Computed values

TaNb2AsO10 (Pm), on the lattice of TaNb2VO10 / MS2 / electron effective mass: 1.15 electron masses
tetragonal ordered Ba0.5Sr0.5Hf0.5Ti0.5O3 (P4/nmm, tetragonal), -2.25% (001) biaxial strain, out-of-plane dimension fixed / DFT (r2SCAN) (remark: doubtful) / electron effective mass: 0.69 electron masses
tetragonal SrAl2HfO6 (I-42m, tetragonal) / DFT (r2SCAN) / electron effective mass: 1.12 electron masses
Ga2AlN3 (P63mc) / RPBE / electron effective mass: 0.22 electron masses